Simulation summary

Formula & Case & Method & Remark & Result \\
\hline
polar orthorhombic (Pca21) ZrO2 with Ba on 3.12% of the cation sites and compensating vacancies on 1.56% of the O sites & fully relaxed, one Zr31BaO63 SQS, uniform shift-across (SA) switching path through Pbcm, O passing through the cation planes & r2SCAN+rVV10 & this method missed its lab check; real films switch at far lower fields & ideal coercive field from the steepest point of the switching energy profile, forward 14.1 MV/cm; ideal coercive field from the steepest point of the switching energy profile, backward 14.1 MV/cm \\
amorphous In-Ga-Zn oxide (In:Ga:Zn = 2:1:1) & O atom (bonded to 2 In and 1 Zn; 2.73 Å from the defect) at an O vacancy (charge +2; the missing O was bonded to 3 In and 1 Zn; nearest metals In at 2.2 Å, In at 2.2 Å, In at 2.4 Å, Zn at 2.9 Å and In at 3.6 Å) & HSE06 on r2SCAN geometries & such values missed their lab check; a learned potential made the glass; includes a lasting rearrangement of the glass & C_Q (e²qQ/h) of ¹⁷O 3.54 MHz \\